Computed values

r2SCAN run on CaSnCl6 (P312, #149) (remark: without LO-TO splitting) finished: top optical phonon = 312 cm⁻¹
rSCAN run on BiSb3SeTe5, sheet, +4% uniaxial strain in its plane, at right angles to a shortest lattice vector finished: hole mass (harmonic mean over directions) = 0.383 m_e
r2SCAN run on Mn3CoGa4 (P4/mmm), +2% biaxial strain in the (110) plane finished: net moment = 1.02 μB per atom
LDA run on ordered Ge0.8Sn0.2O (I4, #79) (remark: doubtful: it includes the strain energy of another functional's geometry) finished: energy of formation = -1.10 eV per atom
MACE-MPA-0 (machine-learned potential) run on YAlTa2O8 (P2, #3) finished: energy of formation = -3.20 eV per atom
r2SCANh run on SnCdSeTe (P63mc) finished: theoretical band gap = 0.92 eV
r2SCAN run on AuAlTeSe (P4mm), at 2 GPa finished: density of states within about 0.2 eV of the Fermi level = 0.221 states/eV per atom
SCAN run on SrLaSn4 (P2/m, #10) (remark: doubtful) finished: density of states within about 0.2 eV of the Fermi level = 0.474 states/eV per atom
r2SCAN run on BaSr3O3 (Imm2), -1% biaxial strain in the (001) plane finished: hole mass (harmonic mean over directions) = 0.591 m_e, energy relative to the unstrained cell = 0.649 meV/atom, mean in-plane stress, positive in tension = -0.338 GPa
r2SCAN run on ordered CuBS0.5Se1.5 (Pc, #7) finished: mean electron mass = 0.43 electron masses
r2SCAN run on CsMnFeCl6 (P312, #149) (remark: not the ground state) finished: volume = 31.1 Å³ per atom
HSE06 run on Ruddlesden–Popper Sr3V2O7 (I4/mmm), +3.6% uniaxial strain along [100] (remark: doubtful: the cells may be in different spin or electronic states, so their differences needn't come from the stated change) finished: largest spin moment on one atom = 0.955 μB
MACE-MPA-0 (machine-learned potential) run on rock-salt YN (Fm-3m), -0.75% uniaxial strain along [001] finished: energy relative to the unstrained cell = 0.725 meV/atom, uniaxial stress, positive in tension = -2.107 GPa
SevenNet-0 (machine-learned potential) run on TiPtNiHg (I-4m2, #119) (remark: doubtful: it relaxed to a cell whose proportions differ from the given one's by over 8%) finished: bulk modulus = 174 GPa
HSE06 run on Ca3YTe4 (Cmmm, #65) finished: energy of formation = -1.74 eV per atom
BEEF-vdW run on RhSeBr (P3m1, #156) finished: volume = 24.9 Å³ per atom
PET-OMat-S (machine-learned potential) run on FeCo2PtNi4 (Pmmm) finished: bulk modulus = 190 GPa
r2SCAN run on Mo2Cr3C2 (C2/m, #12) finished: volume = 10.4 Å³ per atom
PBEsol run on Cr4CoRh (F-43m, #216) finished: energy of formation = 0.12 eV per atom
r2SCAN run on AlMo5 (Cmmm, #65), +1.5% equibiaxial strain in (010) finished: volume = 15.7 Å³ per atom
PBEsol run on K2ZnSnSe4 (I-42m, #121), in the Tl2ZnSnSe4 lattice finished: mean distance to the nearest neighbour = 2.702 Å, mean distance from the K site to its 10 nearest neighbours = 3.364 Å
PBEsol run on PtSn3S6Se2 (C2, #5) finished: theoretical band gap = 0.80 eV
r2SCAN run on Zr2Hf2S7Se (Cm) finished: mean distance from the Hf site to its 6 nearest neighbours = 2.555 Å
PBEsol run on Sr2Ni3ZnGa4 (P-4m2, #115) finished: density = 6.498 g/cm³, mean distance to the nearest neighbour = 2.604 Å, lattice constant a = 4.237 Å, lattice constant c = 9.904 Å, mean distance from the Ni site to its first shell of neighbours = 2.453 Å